Simulation summary

At the PET-OMat-S (machine-learned potential) level, Cu substituting for Al (next to 8 Al and 4 Mn) in Mn5Al8 (R3m) (1 in 16) shows a ΔE_sub of 0.25 eV.
According to TM, tetragonal In2NiRh4Zn (P4/mmm) (remark: doubtful: it includes the strain energy of another functional's geometry) has a ΔEf of -0.33 eV atom⁻¹.
According to DFT (LDA), a neutral La vacancy in LaHCl2 (P63/mmc) (32-atom cell) has a net spin magnetization integrated over the cell of 1.003 μB.
At the DFT-PBEsol level, the (11-20) surface of CsTiO6I (P312) (5.2 Å film) shows an ionisation energy of 6.82 eV.